With r²SCAN, we obtain for interstitial Ti in wurtzite AlN [P63mc] (charge +2, 2 unpaired electrons) a distance from Ti to N (the nearest N) of 2.00 Å, a stretching force constant between Ti and N (the nearest N) of 11.7 eV/Å², a distance from Ti to N (the 2nd to 3rd nearest N) of 2.16 Å, a stretching force constant between Ti and N (the 2nd to 3rd nearest N) of 6.5 eV/Å², a distance from Ti to N (the 4th to 5th nearest N) of 2.26 Å and a stretching force constant between Ti and N (the 4th to 5th nearest N) of 3.3 eV/Å².